First-principles data

DFT-r2SCAN predicts that recoil-free γ-ray resonance absorption by iridium-193 in Sr2Ir2InSi (P4mm) has an Ir IS vs. Ir metal of -0.28 mm/s.
DFT-r2SCAN predicts that the 193Ir Mössbauer spectrum of Y2MgIr2 (C2/c) has an Ir IS vs. Ir metal of 1.80 mm/s.
DFT-r2SCAN gives recoil-free γ-ray resonance absorption by iridium-193 in Y2IrPt3Ge4 (P-4m2) an Ir IS vs. Ir metal of -0.72 mm/s.
r2SCAN+rVV10 gives the 193Ir Mössbauer spectrum of Ba2CoIr (R3m) an Ir IS vs. Ir metal of 2.32 mm/s.
DFT-r2SCAN predicts that the 193Ir Mössbauer spectrum of SrIrAs2 (Cmcm) has an Ir IS vs. Ir metal of 0.00 mm/s.
DFT-r2SCAN predicts that the 193Ir Mössbauer spectrum of Zr2MnIr (P4/mmm) has an Ir IS vs. Ir metal of 1.82 mm/s.
DFT-r2SCAN gives recoil-free γ-ray resonance absorption by iridium-193 in BaIr2Ga9 (P6/mmm) an Ir IS vs. Ir metal of 0.26 mm/s.
DFT-r2SCAN gives recoil-free γ-ray resonance absorption by iridium-193 in Gd3IrGa2AlGe2 (Amm2) an Ir IS vs. Ir metal of 0.56 mm/s.